{"compound": "Nb₂O₁₀Sr₃Ti", "space_group": "Cmcm", "method": "r²SCAN", "V/N [Å³/atom]": 13.2}